DFT results

Task: estimate the DD-RSH-CAM result for a niobium substitutional on gallium (Nb_Ga) in beta-gallium oxide (space group C2/m) (on the 4i site with 6 O neighbours at a mean 2.00 Å) (remark: a lower state may be missing; less sure for a partly filled d or f shell; the host's gap may be too wide).
Answer: E(2+/+) - E_VBM 3.93 eV, E_CBM - E(2+/+) 1.82 eV, E(+/0) - E_VBM 5.38 eV and E_CBM - E(+/0) 0.36 eV

Q: What does r2SCAN with HSE06 band edges give for a manganese substitutional on zirconium (Mn_Zr) in monoclinic zirconia (space group P21/c) (remark: less sure for a partly filled d or f shell; the carriers may be the host's own; a charge may not be stable; the host's gap may be too narrow; this method missed its lab check)?
A: The E(2+/+) - E_VBM is 0.46 eV and the E_CBM - E(2+/+) is 4.75 eV.